Calculated properties

hydroxyl-covered monoclinic HfO2(-111) with OH densities of 2.3 nm⁻² (terminal) and 2.3 nm⁻² (bridging), intact adsorbed AlEt3, adsorption density 0.76 nm⁻² / r2SCAN on r2SCAN+rVV10 geometries (remark: a bond of the surface opens) / change in the vacuum energy level from the adsorbate-free to the adsorbate-covered surface: 0.09 eV
clean (110) surface of InP, intact adsorbed EtOH, adsorption density 0.68 nm⁻² / r2SCAN on r2SCAN+rVV10 geometries / change in the vacuum energy level from the adsorbate-free to the adsorbate-covered surface: -0.49 eV
α-cristobalite SiO2(101) with 4.9 single silanols per nm², adsorbed product of the step O-H* + AlMe2(OiPr) → O-AlMe(OiPr)* + CH4, coverage 0.61 per nm² / r2SCAN on r2SCAN+rVV10 geometries (remark: the product may have lower forms) / change in the vacuum energy level from the adsorbate-free to the adsorbate-covered surface: -0.14 eV
β-Si3N4(0001) termination carrying 6.0 NH2 + 6.0 NH per nm², reacted HCl (split into Cl (with no bond to the surface) and H (on N)), adsorption density 0.67 nm⁻² / r2SCAN on r2SCAN+rVV10 geometries (remark: other products may be lower) / change in the vacuum energy level from the adsorbate-free to the adsorbate-covered surface: 0.83 eV
amorphous InGaZnO4 with 6.9 OH per nm², adsorbed product of the step O-H* + Si(OEt)4 → O-Si(OEt)3* + EtOH, coverage 0.86 per nm² / r2SCAN on r2SCAN+rVV10 geometries (remark: one small patch, and a learned potential made the glass; the surface is metastable, as it has a lower form; the product may have lower forms) / change in the vacuum energy level from the adsorbate-free to the adsorbate-covered surface: -0.10 eV
bare Si(100) slab with p(2×2) dimer buckling, intact adsorbed CH2, adsorption density 0.85 nm⁻² / r2SCAN on r2SCAN+rVV10 geometries / change in the vacuum energy level from the adsorbate-free to the adsorbate-covered surface: -0.29 eV
surface-hydroxylated (0001) α-Al2O3 (areal density of bridging OH = 15.3 nm⁻²), adsorbed product of the step O-H* + SiMe2(NMe2)2 → O-SiMe2(NMe2)* + HNMe2, adsorption density 0.73 nm⁻² / r2SCAN on r2SCAN+rVV10 geometries (remark: the product may have lower forms) / change in the vacuum energy level from the adsorbate-free to the adsorbate-covered surface: 0.03 eV
hydroxylated β-Ga2O3(010), with 5.8 terminal OH and 5.8 bridging OH per nm², adsorbed product of the step O-H* + GaMe3 → O-GaMe2* + CH4, coverage 0.73 per nm² / r2SCAN on r2SCAN+rVV10 geometries (remark: the product may have lower forms) / change in the vacuum energy level from the adsorbate-free to the adsorbate-covered surface: -0.08 eV
(OH + H)/Si0.5Ge0.5(100) (Si–OH and Ge–H on each dimer, alternate sides of the row), intact adsorbed MoO2Cl2, adsorption density 0.82 nm⁻² / r2SCAN on r2SCAN+rVV10 geometries (remark: one random arrangement of the alloy; at best metastable, as a reacted form is lower) / change in the vacuum energy level from the adsorbate-free to the adsorbate-covered surface: 0.59 eV
clean (10-10) surface of wurtzite ZnO, adsorbed product of the step HfCl3* → HfCl2* + Cl* (earlier: HfCl4 dissociates at its bond to Cl), adsorption density 0.75 nm⁻² / r2SCAN on r2SCAN+rVV10 geometries (remark: the product may have lower forms) / change in the vacuum energy level from the adsorbate-free to the adsorbate-covered surface: 0.46 eV